Fe2Ti3Si3 [P6_3/mcm, no. 193] by r2SCAN → cell volume per atom 13.4 Å³ per atom
HfTi5C4 [C2/m] by r2SCAN → cell volume per atom 12.7 Å³ per atom